At the PBEsol+D3 level, a (100)-cut slab of Cd₂HgTe₃ (cadmium mercury telluride) (about 14 Å thick ({11-20} on the underlying hexagonal axes)) shows an E_vac − E_VBM of 5.21 eV.
At the DFT-r2SCAN level, a (1 1 0)-oriented surface of intermetallic TaPd (#129) (7.0 Å film) shows a surface energy of 2.27 J m⁻².